Simulation summary

gas-phase reaction e + TaClBr3 → TaBr3 + Cl⁺ + 2e
functional: ωB97M-V//ωB97X-D3(BJ)
remark: not checked against measurements; a ground state's spin is unsure
thermochemical threshold energy at 0 K: 17.45 eV

pristine surface of amorphous InGaZnO4, surface O atom (bonded to Ga, and to C of the adsorbate; 0.3 Å below the adsorbate-free surface's top heavy atom) beside reacted CF2 (split into CF (on Ga and O) and F (on Ga and Zn)), coverage 0.86 per nm²
functional: HSE06 ΔSCF on r2SCAN+rVV10 geometries
remark: its lab check passed, but had no case like this; one small patch, and a learned potential made the glass; other products may be lower; less sure, as electrons probably drifted into a level that the hole pulls down
core-level O 1s binding energy (from the vacuum level of the adsorbate-free surface, calibrated to one measured line): 539.92 eV
core-level O 1s binding-energy shift (relative to the substrate's own line): 3.88 eV

2H-AlN, potassium interstitial, in the lowest form on its migration path
functional: HSE06 hybrid DFT
remark: depends on the cell's size; a rival form or path lies close; not checked against measurements
relaxation volume (charge +1, Fermi level at the valence band top): 19.1 Å³
relaxation volume (charge +1, Fermi level at the conduction band bottom): 26.1 Å³

AlBrI2(ads) on Al3Ti(110) with Al termination
functional: detailed balance with unit sticking on r2SCAN+rVV10//rev-vdW-DF2
remark: the same calculation in rev-vdW-DF2 missed its lab check on binding energies
log10 of the desorption rate constant in s⁻¹ (200 °C): -7.5
log10 of the desorption rate constant in s⁻¹ (300 °C): -3.2
log10 of the desorption rate constant in s⁻¹ (400 °C): -0.2

gaseous MoH3Cp
functional: PW6B95-D3(BJ)//ωB97X-D3(BJ)
energy of the singlet relative to the triplet: 0.7 kJ/mol

Ti-doped polar orthorhombic Hf0.5Zr0.5O2 (Pca2₁) with Ti on 12.5% of cation sites, (001) film at 0% biaxial strain, one quasi-random Hf14Zr14Ti4O64 cell, single domain, axis 1 the long one and 3 along the polarization as counted from fluorite
functional: r2SCAN meta-GGA
remark: not checked against measurements
elastic constant C44: 83 GPa
elastic constant C55: 66 GPa
elastic constant C66: 113 GPa

(0001) surface of graphite, one impact of a neutral 30 eV Ar atom, incident along the normal, on a line that passes 0.08 Å from C at the top and 1.36 Å from C at the top, slab at 0 K
functional: r2SCAN molecular dynamics
remark: one trajectory, not a mean
greatest depth of the Ar (below the host's highest atom, negative above it): -0.57 Å
closest approach of the projectile to any C atom: 1.45 Å
greatest recoil energy of any of the slab's C atoms: 4.45 eV

Si2CN4 (Aea2), interstitial O, with the pure elements as reservoirs
functional: r2SCAN with HSE06 band edges
remark: a lower state may be missing; not checked against measurements
formation energy with Fermi level in mid gap: 0.37 eV
most stable charge with Fermi level in mid gap: -2 e

Ru(10-11) with adsorbed CH3N
functional: optB88-vdW//rev-vdW-DF2
remark: the same calculation in rev-vdW-DF2 missed its lab check
formation energy (against CH4(g), NH3(g) and H2(g)): -0.31 eV

Al(CH2CHCH2)(CH3)* dissociation into Al(CH3)* and CH2CHCH2* on the Al/Ir-terminated IrAl(110) surface
functional: harmonic transition-state theory on r2SCAN+rVV10//rev-vdW-DF2
remark: the same calculation in rev-vdW-DF2 missed its lab check on barriers
log10 of the forward rate constant in s⁻¹ (200 °C): 10.4
log10 of the forward rate constant in s⁻¹ (300 °C): 10.8
log10 of the forward rate constant in s⁻¹ (400 °C): 11.1
log10 of the backward rate constant in s⁻¹ (300 °C, per site at unit coverages): 5.2

wet-etch step in which H3PO4 and H3O⁺ in water jointly break the Si-O bond of the SiO2 cluster model Si(OH)F2-OSiH3, 3 further explicit waters, etchant at 1 mol/L, its parts already together, associative path
functional: PBE0-D3(BJ)/SMD//B3LYP-D4
remark: this method missed its lab check
Gibbs energy of the reactant complex relative to the separated reactants (25 °C): 15.1 kJ/mol
Gibbs energy of the first transition state relative to the separated reactants (Si-O forms, 25 °C): 38.0 kJ/mol
Gibbs energy of the first intermediate relative to the separated reactants (adduct, 25 °C): 27.6 kJ/mol
Gibbs energy of the second transition state relative to the separated reactants (H transfer, 25 °C): 52.4 kJ/mol
Gibbs energy of the second intermediate relative to the separated reactants (adduct, 25 °C): 50.6 kJ/mol
Gibbs energy of the third transition state relative to the separated reactants (Si-O breaks, 25 °C): 55.0 kJ/mol

non-crystalline In2O3, O atom (bonded to 3 In; 2.97 Å from the defect) at an O vacancy (charge +2; the missing O was bonded to 4 In; nearest metals In at 2.3 Å, In at 2.5 Å, In at 2.5 Å, In at 2.6 Å and In at 3.1 Å)
functional: r2SCAN meta-GGA
remark: not checked against measurements; a learned potential made the glass; without the cell's charged background, about 0.2 eV higher per unit of positive charge; with the core hole its sign may differ
initial-state O 1s binding-energy shift (relative to its element's mean in the defect-free film): -0.32 eV
initial-state O 1s binding-energy shift (relative to the same atom without the defect): 0.38 eV